With r²SCAN+rVV10, we obtain for a-Si₅₄N₄₆ (at.%, density 2.782 g/cm³) (remark: a learned potential made the glass; this method failed its lab check; its conductivities tend to be low) a vibrational thermal conductivity at 100 K in the Allen–Feldman model of 0.483 W m⁻¹ K⁻¹, a vibrational thermal conductivity at 150 K in the Allen–Feldman model of 0.744 W m⁻¹ K⁻¹, a vibrational thermal conductivity at 200 K in the Allen–Feldman model of 0.929 W m⁻¹ K⁻¹, a vibrational thermal conductivity at 250 K in the Allen–Feldman model of 1.06 W m⁻¹ K⁻¹, a vibrational thermal conductivity at 400 K in the Allen–Feldman model of 1.27 W m⁻¹ K⁻¹ and a vibrational thermal conductivity at 500 K in the Allen–Feldman model of 1.34 W m⁻¹ K⁻¹.

With r²SCAN+rVV10, we obtain for amorphous Si81La19 oxide (remark: a learned potential made the glass; this method failed its lab check; its conductivities tend to be low) a vibrational thermal conductivity at 600 K in the Allen–Feldman model of 0.871 W m⁻¹ K⁻¹.

Calculations on a-La₀.₃₆Si₀.₃₄Al₀.₃O₁.₃₂N₀.₂₃₃ with r²SCAN+rVV10 (remark: a learned potential made the glass; this method failed its lab check; its conductivities tend to be low) yield a vibrational thermal conductivity at 600 K in the Allen–Feldman model of 0.857 W m⁻¹ K⁻¹.

With r²SCAN+rVV10, we obtain for a-(ZnO)₀.₅₃(SnO₂)₀.₃(SiO₂)₀.₁₇ (remark: a learned potential made the glass; this method failed its lab check; its conductivities tend to be low) a vibrational thermal conductivity at 100 K in the Allen–Feldman model of 0.426 W m⁻¹ K⁻¹, a vibrational thermal conductivity at 150 K in the Allen–Feldman model of 0.553 W m⁻¹ K⁻¹, a vibrational thermal conductivity at 200 K in the Allen–Feldman model of 0.636 W m⁻¹ K⁻¹, a vibrational thermal conductivity at 250 K in the Allen–Feldman model of 0.693 W m⁻¹ K⁻¹, a vibrational thermal conductivity at 400 K in the Allen–Feldman model of 0.780 W m⁻¹ K⁻¹ and a vibrational thermal conductivity at 500 K in the Allen–Feldman model of 0.807 W m⁻¹ K⁻¹.

With r²SCAN+rVV10, we obtain for amorphous Ge44Te56 (remark: a learned potential made the glass; this method failed its lab check; its conductivities tend to be low) a vibrational thermal conductivity at 100 K in the Allen–Feldman model of 0.145 W m⁻¹ K⁻¹, a vibrational thermal conductivity at 150 K in the Allen–Feldman model of 0.151 W m⁻¹ K⁻¹, a vibrational thermal conductivity at 200 K in the Allen–Feldman model of 0.153 W m⁻¹ K⁻¹, a vibrational thermal conductivity at 250 K in the Allen–Feldman model of 0.155 W m⁻¹ K⁻¹, a vibrational thermal conductivity at 400 K in the Allen–Feldman model of 0.156 W m⁻¹ K⁻¹ and a vibrational thermal conductivity at 500 K in the Allen–Feldman model of 0.156 W m⁻¹ K⁻¹.

With r²SCAN+rVV10, we obtain for amorphous Si57H26N17 at 2.243 g/cm³ (remark: a learned potential made the glass; this method failed its lab check; its conductivities tend to be low) a vibrational thermal conductivity at 100 K in the Allen–Feldman model of 0.354 W m⁻¹ K⁻¹, a vibrational thermal conductivity at 150 K in the Allen–Feldman model of 0.475 W m⁻¹ K⁻¹, a vibrational thermal conductivity at 200 K in the Allen–Feldman model of 0.551 W m⁻¹ K⁻¹, a vibrational thermal conductivity at 250 K in the Allen–Feldman model of 0.601 W m⁻¹ K⁻¹, a vibrational thermal conductivity at 400 K in the Allen–Feldman model of 0.675 W m⁻¹ K⁻¹ and a vibrational thermal conductivity at 500 K in the Allen–Feldman model of 0.698 W m⁻¹ K⁻¹.

Calculations on amorphous In68Ga32 oxide with r²SCAN+rVV10 (remark: a learned potential made the glass; this method failed its lab check; its conductivities tend to be low) yield a vibrational thermal conductivity at 600 K in the Allen–Feldman model of 0.856 W m⁻¹ K⁻¹.

With r²SCAN+rVV10, we obtain for a-Si₂₄C₅₂O₅H₁₉ (density 2.405 g/cm³) (remark: a learned potential made the glass; this method failed its lab check; its conductivities tend to be low) a vibrational thermal conductivity at 600 K in the Allen–Feldman model of 1.12 W m⁻¹ K⁻¹.